| crystal | method | closest Si(ads)–Ir(surf) contact [Å] |
|---|---|---|
| atomic Si adsorbed on Ir(100) | rev-vdW-DF2 | 2.41 |